Formula  Case  Functional  Remark  Result
monolayer PtSSe on monolayer PtS2, S-Pt-Se from the bottom, in AbC AbC stacking  stacking notation starts at the bottom, capitals mark anions, common in-plane lattice imposed on the layers  optB86b-vdW  not checked against measurements  energy of the valence band top measured from the vacuum level above -4.996 eV; energy of the conduction band bottom with the top-side vacuum level set to zero -4.382 eV
bilayer of α-In2Se3-type In2Te3 (fourfold side down) in AbBcA CbBaC stacking  stacking listed bottom to top, anions in uppercase  HSE06 on r2SCAN+rVV10 geometries  not checked against measurements; a layer's own planes slip at some shifts, so it may keep its form only by symmetry  E_VBM − E_vac(top) at 0.29 of the way from Γ to M -5.970 eV; fraction of the VBM state localized on layer 1 from the bottom 0.00 %; fraction of the VBM state localized on layer 2 from the bottom 100 %; Γ-valley conduction band edge Ec relative to the vacuum level on the upper side -5.658 eV; layer-resolved CBM weight (layer 1, numbered bottom to top) 91 %; layer-resolved CBM weight (layer 2, numbered bottom to top) 9 %